{"formula": "Ag3AlO3", "sg": "R32", "xc": "DFT (r2SCAN)", "density [g/cm³]": 6.344, "mean distance to the nearest neighbour [Å]": 1.908, "lattice constant a [Å]": 10.66, "lattice constant c [Å]": 3.177, "mean distance from the Al site to its 3 nearest neighbours [Å]": 1.695}
{"formula": "O2V", "sg": "Pbca, no. 61", "xc": "DFT-PBEsol", "density [g/cm³]": 4.599, "mean distance to the nearest neighbour [Å]": 1.830, "lattice constant a [Å]": 5.050, "lattice constant b [Å]": 8.927, "lattice constant c [Å]": 5.314, "mean distance from the V site to its 6 nearest neighbours [Å]": 1.917, "observed": "O2V (P21/c): density 4.65 g/cm³ (specific gravity)"}
{"formula": "FeO3Y", "sg": "Pm-3m, no. 221", "xc": "DFT-PBE", "density [g/cm³]": 5.917, "mean distance to the nearest neighbour [Å]": 2.048, "lattice constant a [Å]": 3.782, "mean distance from the Fe site to its 6 nearest neighbours [Å]": 1.891, "observed": "FeO3Y (perovskite, Pnma): density 5.667 g/cm³ (from unit-cell volume)"}
{"formula": "CdO6Si2Zn", "sg": "R3, no. 146", "xc": "DFT-PBEsol", "density [g/cm³]": 5.609, "mean distance to the nearest neighbour [Å]": 1.839, "lattice constant a [Å]": 4.832, "lattice constant c [Å]": 14.49, "mean distance from the Si site to its 6 nearest neighbours [Å]": 1.804}
{"formula": "GaN8ScY6", "sg": "P2/m, no. 10", "xc": "DFT-PBEsol", "density [g/cm³]": 5.914, "mean distance to the nearest neighbour [Å]": 2.336, "lattice constant a [Å]": 5.865, "lattice constant b [Å]": 3.348, "lattice constant c [Å]": 11.02, "β of the conventional cell [°]": 99.39}
{"formula": "P2Se5", "sg": "Fdd2, no. 43", "xc": "DFT (r2SCAN)", "density [g/cm³]": 3.567, "mean distance to the nearest neighbour [Å]": 2.152, "lattice constant a [Å]": 10.40, "lattice constant b [Å]": 22.83, "lattice constant c [Å]": 7.162, "mean distance from the Se site to its first shell of neighbours [Å]": 2.251}
{"formula": "Nb4TaN5", "sg": "I4/mmm", "xc": "DFT-PBE", "density [g/cm³]": 9.543, "mean distance to the nearest neighbour [Å]": 2.186, "lattice constant a [Å]": 3.116, "lattice constant c [Å]": 22.32, "mean distance from the Ta site to its 6 nearest neighbours [Å]": 2.179}
{"formula": "GaAl2BP4", "sg": "Pmm2", "xc": "DFT-PBEsol", "density [g/cm³]": 2.989, "mean distance to the nearest neighbour [Å]": 2.241, "lattice constant a [Å]": 3.651, "lattice constant b [Å]": 3.668, "lattice constant c [Å]": 10.72, "mean distance from the P site to its first shell of neighbours [Å]": 2.265}
{"formula": "NbW2", "sg": "I4/mmm, no. 139", "xc": "DFT-PBE", "density [g/cm³]": 15.26, "mean distance to the nearest neighbour [Å]": 2.771, "lattice constant a [Å]": 3.217, "lattice constant c [Å]": 9.689, "mean distance from the Nb site to its 14 nearest neighbours [Å]": 2.980}
{"formula": "A15 IrMo3", "case": "+1.2% biaxial strain in the (001) plane", "xc": "DFT-PBEsol", "density [g/cm³]": 13.01, "mean distance to the nearest neighbour [Å]": 2.547, "shortest distance from Mo to its first shell of neighbours [Å]": 2.451, "longest distance from Mo to its first shell of neighbours [Å]": 3.053, "strain normal to the (001) plane [%]": -0.780}
{"formula": "HfO5W", "sg": "Pmc2_1, no. 26", "xc": "DFT-PBEsol", "density [g/cm³]": 5.479, "mean distance to the nearest neighbour [Å]": 1.869, "lattice constant a [Å]": 3.763, "lattice constant b [Å]": 6.220, "lattice constant c [Å]": 11.46, "mean distance from the Hf site to its 5 nearest neighbours [Å]": 2.020}
{"formula": "α-OSn", "sg": "P4/nmm, no. 129", "xc": "PBE+D3(BJ)", "density [g/cm³]": 6.397, "mean distance to the nearest neighbour [Å]": 2.243, "lattice constant a [Å]": 3.838, "lattice constant c [Å]": 4.747, "mean distance from the Sn site to its 4 nearest neighbours [Å]": 2.243, "observed": "density 6.446 g/cm³ (tetragonal, 273 K), a = 3.793 Å (litharge type (B10))"}
{"formula": "CrVO4", "sg": "Imma", "xc": "DFT-PBE", "density [g/cm³]": 4.078, "mean distance to the nearest neighbour [Å]": 1.773, "lattice constant a [Å]": 5.774, "lattice constant b [Å]": 6.089, "lattice constant c [Å]": 7.734, "shortest distance from Cr to another atom [Å]": 1.973}
{"formula": "AlAuGa", "sg": "F-43m, no. 216", "case": "+1.5% biaxial strain in the (001) plane", "xc": "DFT-PBEsol", "density [g/cm³]": 8.857, "mean distance to the nearest neighbour [Å]": 2.616, "shortest distance from Ga to its first shell of neighbours [Å]": 2.616, "longest distance from Ga to its first shell of neighbours [Å]": 2.616, "strain normal to the (001) plane [%]": -2.102}
{"formula": "ISbTa", "sg": "P3m1, no. 156", "xc": "PBE+D3(BJ)", "density [g/cm³]": 9.247, "mean distance to the nearest neighbour [Å]": 2.806, "lattice constant a [Å]": 3.648, "lattice constant c [Å]": 6.695, "mean distance from the Sb site to its 3 nearest neighbours [Å]": 2.787}
{"formula": "Ag3Al", "sg": "Pmmn, no. 59", "xc": "DFT-PBEsol", "density [g/cm³]": 9.000, "mean distance to the nearest neighbour [Å]": 2.805, "lattice constant a [Å]": 4.592, "lattice constant b [Å]": 5.634, "lattice constant c [Å]": 5.000, "mean distance from the Ag site to its 12 nearest neighbours [Å]": 2.841, "observed": "Ag3Al (Mn type (cP20), P4332): density 8.7 g/cm³"}